Calculated properties

r2SCAN predicts that Sn₂HfO₆ in Pbcn has a computed Eg (direct) of 3.20 eV.
HSE06 predicts that ZrBaO₃ in P6₃/mmc has a computed Eg (direct) of 4.64 eV and a computed E_gap with SO coupling of 4.64 eV. Measurements on ZrBaO3 (cubic perovskite, Pm-3m) find a smallest direct gap of 5.3 eV (Gamma-Gamma) and a band gap of 5.3 eV.